Computed values

TiSiGeNbO8 (I-4m2)
functional: r²SCAN
net moment: 0.08 μB per atom

HfSnSe2Te2 (P3m1)
functional: r2SCAN+rVV10
energy of formation: -0.75 eV per atom

Li2Pt (P6_3/mmc)
functional: PBE
density of states within about 0.2 eV of the Fermi level: 0.145 states/eV per atom

PbTiO3 (R3m)
functional: PBE
static permittivity: 149.4
observed: PbTiO3 (phase not stated): static permittivity = 200 (approximate, ceramic with PbTiO3 main phase)

ScInCS (P3m1)
functional: vdW-DF-cx
lowest optical phonon at the zone centre (negative if imaginary): 75.07 cm⁻¹

c-ZrO2
functional: PBEsol
bulk modulus: 254 GPa
observed: ZrO2 (cubic, Fm-3m): bulk modulus = 239 GPa (film, nanostructure, nanocrystalline, 5-10 nm grains, stabilizer-free, derived from indentation, nanoindentation)

Mg3Zn3Al4N8 (C2), -1.5% uniaxial strain along [010]
functional: PBEsol
mean electron mass: 0.23 electron masses

Ni4AuCuSn2 (R-3m)
functional: PET-OMat-S (machine-learned potential)
energy of formation: -0.12 eV per atom